DFT results

β-Si3N4 in P63/m, Pt on Si's site, charge -3, spin 1/2, about C1 symmetry, nucleus: N with 3 Si at 1.70 to 1.82 Å, 3.02 Å from the atom with the most spin by PBEsol on HSE06 geometries => a_iso(¹⁴N) 4.12 MHz, nitrogen-14 anisotropic hyperfine parameter (A∥ − a)/2 0.61 MHz, quadrupolar coupling constant C_Q for nitrogen-14 -1.88 MHz, net unpaired spin inside the atomic Voronoi polyhedron 0.013 electrons